DFT results

r²SCAN gives Ge3IrY3 in C2/m a CIELAB lightness L* of 70, a CIELAB a* (+ red, − green) of 0.00, a color parameter b* of -1 and a C*ab of 1.
r²SCAN gives BaPd3Zn2 in P6/mmm a CIELAB lightness L* of 77, a CIELAB a* (+ red, − green) of 1, a color parameter b* of -2 and a C*ab of 3.
r²SCAN predicts that Au4Ca3Zn4 in Immm has a CIELAB lightness L* of 85, a CIELAB a* (+ red, − green) of 4, a color parameter b* of 3 and a C*ab of 5.
r²SCAN predicts that CuP3W2 in C2/m has a CIELAB lightness L* of 74, a CIELAB a* (+ red, − green) of 1, a color parameter b* of 2 and a C*ab of 2.
r²SCAN gives Au2NNi6S in R-3m a CIELAB lightness L* of 70, a CIELAB a* (+ red, − green) of 1, a color parameter b* of 2 and a C*ab of 2.
r²SCAN predicts that Ge2La2OSc2 in I4/mmm has a CIELAB lightness L* of 71, a CIELAB a* (+ red, − green) of 3, a color parameter b* of 3 and a C*ab of 4.
r²SCAN gives Ca2Pd4As3P in P-4m2 a CIELAB lightness L* of 79, a CIELAB a* (+ red, − green) of -1, a color parameter b* of 29 and a C*ab of 29.
r²SCAN predicts that B4EuIr4 in P42/n has a CIELAB lightness L* of 74, a CIELAB a* (+ red, − green) of -2, a color parameter b* of 2 and a C*ab of 3.
r²SCAN predicts that Ir3La2RuSi4 in P-4m2 has a CIELAB lightness L* of 70, a CIELAB a* (+ red, − green) of 1, a color parameter b* of 0.00 and a C*ab of 1.
r²SCAN gives Al4InPt3Sr2 in P-4m2 a CIELAB lightness L* of 84, a CIELAB a* (+ red, − green) of -2, a color parameter b* of 7 and a C*ab of 8.
r2SCAN+rVV10 predicts that Ba3Bi2Pd4Sb2 in P-3m1 has a CIELAB lightness L* of 72, a CIELAB a* (+ red, − green) of 0.00, a color parameter b* of 7 and a C*ab of 7.
r²SCAN gives Ca2InSi in Amm2 a CIELAB lightness L* of 73, a CIELAB a* (+ red, − green) of 5, a color parameter b* of 2 and a C*ab of 6.
r²SCAN gives AlGeW in P3212 a CIELAB lightness L* of 73, a CIELAB a* (+ red, − green) of 2, a color parameter b* of -1 and a C*ab of 2.
r²SCAN gives Hf2IrNb in P4/mmm a CIELAB lightness L* of 79, a CIELAB a* (+ red, − green) of 3, a color parameter b* of 9 and a C*ab of 9.
r²SCAN gives MgAu6Zn5 in Immm a CIELAB lightness L* of 87, a CIELAB a* (+ red, − green) of 2, a color parameter b* of -5 and a C*ab of 5.
r²SCAN predicts that Ga2La2PdPt3 in P3m1 has a CIELAB lightness L* of 71, a CIELAB a* (+ red, − green) of 5, a color parameter b* of -1 and a C*ab of 5.